Crystal & Symmetry & System & Theory & Remark & Result \\
\hline
monoclinic Ge$_7$S$_3$Se$_2$Te$_2$ & Cm, no. 8 & neutral Se-on-Ge antisite (Se$_{Ge}$) (site 5 of 7), 42 atoms per supercell, pure elements as reference & PBEsol & doubtful & formation energy E$_f$ 0.86 eV \\
tetragonal HgCd$_2$STe$_2$ & I-4m2, no. 119 & - & LDA & - & atomic volume 30.1 Å^3/atom \\
trigonal Bi$_5$Au$_3$Sb & P31m, no. 157 & - & HISS & - & average DOS within approximately ±0.4 eV of the Fermi level 0.425 states/eV per atom \\
monoclinic OsK$_2$Cs$_2$O$_4$ & C2/m, no. 12 & (010) face, t$_{film}$ = 12.8 Å & HISS & - & electron affinity χ 1.79 eV \\
tetragonal Ga$_2$PdRu & P4/mmm, no. 123 & - & r2SCAN & - & average DOS within approximately ±0.2 eV of the Fermi level 0.227 states/eV per atom; mean carrier speed at the Fermi energy 7.799 10⁵ m/s \\
trigonal Mo$_5$V$_3$N$_8$ & P-3m1, no. 164 & substitutional As on the N site (As$_{N}$) (next to 3 Mo and 3 V), 1 out of 16 & SG4 & - & average DOS within approximately ±0.4 eV of the Fermi level 0.481 states/eV per atom \\
orthorhombic Ga$_2$PdY & Cmcm, no. 63 & (010) face, t$_{film}$ = 15.0 Å & vdW-DF3-opt1 & doubtful: it includes the strain energy of another functional's geometry & specific surface energy 1.34 J/m2 \\
AuCu3In & Imma & (001) surface, 6.4 Å film & HSE06 & - & calculated VBM–CBM gap 0.00 eV \\